First-principles data

We ran BEEF-vdW on the (100) face of Au3Ge2 (P-1) (thickness t = 14.7 Å) and found that its work function is 4.8 eV. We ran DFT (r2SCAN) on a (001) thin film of TiRh (≈8 Å thick, Rh → Ni substitution at the outermost Rh sites) and found that its work function is 4.1 eV. We ran r2SCAN+rVV10+SOC on a freestanding sheet of Nb2CSSe (remark: doubtful) and found that its work function is 5.2 eV. We ran DFT-PBEsol on the (100) face of SrMg2Rh2 (P4/mbm) (thickness t = 7.8 Å) and found that its work function is 3.8 eV. We ran DFT (r2SCAN) on the (110) surface of CoPt3 (P4/mmm) (7.7 Å film) and found that its work function is 5.3 eV. We ran vdW-DF2 on a Sb_Se center (next to 2 Mo and 1 W) in a sheet of ordered W0.5Mo0.5SSe (sublattice concentration 1/12) (remark: doubtful) and found that its work function is 6.2 eV. We ran DFT-PBEsol on a (001) film of VMo (about 12 Å thick ({100} on the underlying cubic axes), with Re for the outermost Mo) and found that its work function is 4.4 eV. When the (11-20) face of CaZn (R-3m) (thickness t = 8.7 Å) is calculated with hybrid DFT (HSE06), the work function is 3.2 eV. We ran hybrid DFT (HSE06) on the (001) surface of Au4Cu2Zn3 (C2/m) (17.7 Å film) and found that its work function is 4.4 eV. When the (110) surface of Ta5W4Cu (P4/mmm) (4.5 Å film) is calculated with SOGGA, the work function is 4.6 eV. When the (100) surface of Ni7Ge2Si (I4/mmm) (7.2 Å film) is calculated with HISS, the work function is 4.6 eV. When the (010) face of CaMg5Pt6 (Cmmm) (thickness t = 12.7 Å) is calculated with hybrid DFT (HSE06), the work function is 3.9 eV. When the (11-20) face of CrNbCN (R3m) (thickness t = 6.1 Å) is calculated with HSE12s (remark: doubtful: the run may have ended in a false, metastable or unconverged electronic or spin state), the work function is 3.7 eV. When the (010) face of Ag2In5Sn (Cm) (thickness t = 6.4 Å) is calculated with DFT (r2SCAN) (remark: doubtful), the work function is 4.2 eV. We ran DFT-PBEsol on the (101) surface of VRh (P4/mmm) (10.8 Å film) (remark: doubtful: the cells may differ in a second way, such as a distortion that only some of them made, so their differences needn't come from the stated change) and found that its work function is 4.6 eV. We ran TM on a freestanding sheet of ZrVTe4 (P2/m) (1 layer thick) and found that its work function is 5.0 eV. When the (101) face of Zr3Fe2Au (P4/mmm) (thickness t = 5.9 Å) is calculated with DFT (r2SCAN) (remark: doubtful: the cells may be in different spin or electronic states, so their differences needn't come from the stated change), the work function is 3.9 eV. We ran MS-B86bl on the (100) surface of YCo2Si2 (I4/mmm) (3.8 Å film) and found that its work function is 4.0 eV. We ran HSE12s on the (10-10) face of MgYAl (P-62m) (thickness t = 12.6 Å) and found that its work function is 3.3 eV. We ran hybrid DFT (HSE06) on the (100) face of SnZn2Sb2 (I4cm) (thickness t = 16.6 Å) and found that its work function is 5.0 eV. We ran r2SCAN+D3(BJ) on a sheet of Sr2FeO3Br (P4/nmm) (2 layers) (remark: doubtful) and found that its work function is 5.0 eV. We ran DFT (r2SCAN) on the (110) surface of Sc3Ni2Ga (P4/mmm) (4.5 Å film) and found that its work function is 3.3 eV. We ran DFT (r2SCAN) on a (001) thin film of ScTiIr (approximately 8 Å thick, indexed in the ordered unit cell, with Zr on the outermost Sc sites) and found that its work function is 3.4 eV. We ran DFT (r2SCAN) on the (101) face of Mn2FeB2 (P4/mbm) (thickness t = 5.1 Å) (remark: doubtful) and found that its work function is 4.2 eV.